Simulation summary

We ran rev-vdW-DF2 on BH2Cl adsorbed on Mo(321) (remark: some starts fell apart, so it may be short-lived) and found that its shortest B-Mo distance (adsorbate B, surface Mo) is 2.29 Å, its shortest H-Mo distance (adsorbate H, surface Mo) is 1.99 Å, its shortest Cl-Mo distance (adsorbate Cl, surface Mo) is 2.53 Å, its intra-adsorbate B–H bond length is 1.27 Å and its intra-adsorbate B–Cl bond length is 1.90 Å.